Calculated properties

Q: What does r²SCAN give for interstitial B in amorphous Ni<sub>50</sub>Zr<sub>50</sub> (relaxation started from the biggest holes in the network, averaged over sites) (remark: a learned potential made the glass)?
A: The Bader charge of B at the saddle point of the lowest-barrier hop is -0.96 e, the Bader volume of B at the saddle point of the lowest-barrier hop is 12.2 Å³, the magnetic moment of B at the easiest hop's saddle is 0 μ_B and the B nearest-neighbor distance in the transition state of the easiest hop is 1.92 angstrom.

Q: What does r²SCAN give for an additional B atom in a-TaN (single cell, most stable site, Ta neighbors at 2.18, 2.21, 2.21, 2.25, 2.30, 2.37 Å) (remark: a most stable site has a host atom moved to another place, and a lower one may have been missed; a learned potential made the glass)?
A: The net Bader charge of the boron atom is -1.64 e, the estimated partial volume per B atom is 7.7 Å³ and the displacement of the most displaced host atom (N) is 2.96 angstrom.

Task: estimate the r²SCAN result for migration of the boron interstitial in Ti<sub>5</sub>Si<sub>3</sub> (space group P6<sub>3</sub>/mcm) (highest saddle point on the [001] migration path, B adjacent to 3 Ti and 1 Si).
Answer: B Bader charge -1.53 e and B Bader volume 16.1 Å³

Q: What does r²SCAN give for B bound to the C vacancy in HfC (space group Fm-3m) (B at a site neighboring 6 Hf)?
A: The B Bader charge is -1.74 e and the B Bader volume is 14.3 Å³.

Q: What does r²SCAN give for B trapped at a vacancy in W (space group Pm-3n) (the lowest of the inequivalent W sites, B next to 8 W)?
A: The B Bader charge is -0.81 e and the B Bader volume is 11.1 Å³.